Task: estimate the HSE06 on r2SCAN+rVV10 geometries result for a 4-layer stack of H-MoTe2 in AbA BcB CaC AbA stacking (sites lettered from the bottom, anions in capitals) (remark: not checked against measurements).
Answer: layer 1 character of the conduction-band minimum (bottom layer = 1) 30 %, layer 2 character of the conduction-band minimum (bottom layer = 1) 43 %, layer 3 character of the conduction-band minimum (bottom layer = 1) 22 % and layer 4 character of the conduction-band minimum (bottom layer = 1) 5 %